Calculated properties

| Compound | Space group | Method | Remark | Heat of formation [eV per atom] |
|---|---|---|---|---|
| trigonal Al3GeNbO14SiSr3 | P3, trigonal | MS2 | doubtful: it includes the strain energy of another functional's geometry | -2.9 |
| rhombohedral Cr3MoNb2 | R-3m, rhombohedral | OFR2 | - | 0.1 |